rev-vdW-DF2 run on the reaction HBr* → Br* + H* on Si-terminated Mo3Si(110) finished: Br-H bond length in the transition state (breaking bond) = 1.58 angstrom, absolute value of the transition-state imaginary frequency, frozen slab = 63 cm-1, net Bader charge of the adsorbate at the transition state = -0.15 e, zero-point vibrational energy correction to the forward reaction barrier = -0.07 eV
rev-vdW-DF2 run on surface reaction HBr(ads) → Br(ads) + H(ads) on Mo(111) (remark: the saddle is mainly another motion than the bond's breaking) finished: Br-H bond length in the transition state (breaking bond) = 1.45 angstrom, absolute value of the transition-state imaginary frequency, frozen slab = 119 cm-1, net Bader charge of the adsorbate at the transition state = 0.00 e, zero-point vibrational energy correction to the forward reaction barrier = -0.01 eV
rev-vdW-DF2 run on the reaction HBr* + O* → OH* + Br* on Si-terminated tetragonal MoSi2(112) (remark: the surface itself rearranges) finished: Br-H bond length in the transition state (breaking bond) = 1.55 angstrom, H–O distance in the transition state, forming bond = 1.48 angstrom, absolute value of the transition-state imaginary frequency, frozen slab = 49 cm-1, net Bader charge of the adsorbate at the transition state = -1.60 e, zero-point vibrational energy correction to the forward reaction barrier = 0.00 eV